When Cu3 O5 Sr2 (Cmmm, #65) is calculated with r²SCAN+U, the K0 is 115 GPa.
When Bi6 O18 Ti3 W1 (P1, #1) is calculated with r2SCAN meta-GGA, the calculated energy gap is 2.7 eV.